DFT results

Crystal; Space group; Functional; Result
CsCl5; C2/m; r2SCAN+rVV10; "effective mass of conduction electrons along a direction inclined 16° to the reciprocal lattice vector a* 0.22 m_e; me* at 16° from c 11 m_e; electron effective mass along b 14 m_e"
Cu3NbTe2Se2; Cmm2; r2SCAN+rVV10; "electron effective mass me* along the a direction 0.75 m_e; electron effective mass along b 1.1 m_e; me*[001] 1.5 m_e"
GeTe2O6; C2/c; r2SCAN; "me* at 8° from c 2.0 m_e; electron effective mass along b 2.6 m_e; effective mass of conduction electrons along a direction inclined 8° to the reciprocal lattice vector a* 2.8 m_e"
Li2Mg5H12; C2/m; r2SCAN; "electron effective mass along b 0.23 m_e; me* at 2° from [101] 0.75 m_e; me* at 21° from c 1.4 m_e"
Zn2FeSbO6; P21/m; r2SCAN+U; "me* at 6° from [101] 0.33 m_e; electron effective mass along b 0.34 m_e; me* at 7° from [10−1] 0.36 m_e"
Ba2In2O5; P4/mmm; r2SCAN; "electron effective mass in the ab plane 0.20 m_e; me*[001] 0.33 m_e"
K2CaMgBr6; P21/c; r2SCAN+rVV10; "electron effective mass along b 0.33 m_e; electron effective mass at 10° from the normal to the ab plane 0.36 m_e; me* at 10° from a 0.37 m_e"
Cu2CdGeS4 (copper cadmium germanium sulfide); I-42m; r2SCAN; "electron effective mass in the ab plane 0.17 m_e; me*[001] 0.15 m_e"
C7H6N4O4; P-1; r2SCAN+rVV10; "me* at 28° from a 2.4 m_e; me* at 18° from [111] 5.1 m_e; me* at 2° from [11−1] 11 m_e"
SiS2 (silicon disulfide); P21/c; r2SCAN+rVV10; "electron effective mass me* along the a direction 0.29 m_e; electron effective mass along b 1.6 m_e; me*[001] 14 m_e"
KIF4 (potassium tetrafluoroiodate); I4/mcm; r2SCAN; "electron effective mass in the ab plane 1.0 m_e; me*[001] 1.1 m_e"
SrCaLaSbO6; Pc; r2SCAN; "electron effective mass along b 0.63 m_e; me* at 5° from a 0.71 m_e; electron effective mass at 5° from the normal to the ab plane 0.72 m_e"